First-principles data

GGA-PBE run on Sn2BiKO6 (#38) finished: atomic volume = 14 A^3/atom
GGA-PBE run on SnPbO2 (#160), +1.5% (0001) biaxial strain finished: lattice constant a = 3.854 Å, lattice constant c = 17.95 Å, D_calc = 7.720 g/cm³, average nearest-neighbor distance = 2.230 Å, shortest center-to-vertex distance in the Pb coordination polyhedron = 2.447 Å, maximum first-shell bond length around lead = 2.447 Å